When the HfNbSn(001) surface (space group I4/mmm) (film 15.2 angstroms in thickness) is calculated with DFT-r2SCAN, the calculated E_gap is 0.00 eV.